{"formula": "low-density non-crystalline InGaZnO4 (mass density 5.24 g/cm³)", "case": "O atom (bonded to 1 In, 1 Ga and 1 Zn; 3.31 Å from the defect) at interstitial H (charge -1; as H on metal; nearest metals Zn at 1.6 Å, Zn at 1.8 Å, Zn at 3.3 Å, Ga at 3.4 Å and Ga at 3.7 Å)", "xc": "HSE06 on r2SCAN geometries", "remark": "such values missed their lab check; a learned potential made the glass; usually not the lowest form at this charge", "oxygen-17 quadrupolar coupling C_Q [MHz]": 4.96}